DFT results

[PBEsol] Na3BN2 (space group P21/c), neutral vacant Na site (4-fold site), 24-atom host supercell: net spin moment of the cell = 1 μB, largest spin moment on one atom = 0.123 μB
[r2SCAN] Si3H, neutral Si vacancy (site 3 of 3) in a sheet, 32-atom cell (remark: doubtful): net spin moment of the cell = 0.197 μB, largest spin moment on one atom = 0.014 μB
[PBEsol] WMoO6 (space group P4mm), neutral O vacancy (next to 1 W), 32-atom cell (remark: doubtful): net spin moment of the cell = 0.430 μB, largest spin moment on one atom = 0.028 μB
[r2SCAN] ScInN2 (space group P4/mmm), neutral Sc vacancy, 32-atom cell (remark: doubtful: the moment doesn't fit the electron count, so bands are partly filled on this k-mesh): net spin moment of the cell = 2.84 μB, largest spin moment on one atom = 0.296 μB
[vdW-DF-cx] KLaTi2O6 (potassium lanthanum titanium oxide) (space group P4/mmm), Cl on the O site (site 3 of 3), Cl doping level: 8.33% (remark: doubtful: the moment doesn't fit the electron count, so bands are partly filled on this k-mesh): net spin moment of the cell = 0.748 μB, largest spin moment on one atom = 0.190 μB
[SCAN] CrF3 (space group R-3c), neutral Cr interstitial, 32-atom cell: net spin moment of the cell = 30 μB, largest spin moment on one atom = 3.799 μB
[PBE] Ga3AlN4 (gallium aluminum nitride) (space group Cmmm), C on the N site (next to 1 Al and 5 Ga), C doping level: 12.5% (remark: doubtful: the moment doesn't fit the electron count, so bands are partly filled on this k-mesh): net spin moment of the cell = 0.788 μB, largest spin moment on one atom = 0.181 μB
[PBEsol] GaAl2N3 (space group Cm), neutral N vacancy (site 1 of 6), 36-atom cell (remark: doubtful): net spin moment of the cell = 0.483 μB, largest spin moment on one atom = 0.058 μB